Q: What does BLYP give for Pb3 Ru2 Sn1 (Fmm2)?
A: The atomic volume is 24.0 A^3/atom.

Q: What does r2SCAN give for Li1 Nb1 Ru2 (Fm-3m)?
A: The atomic volume is 14.0 A^3/atom.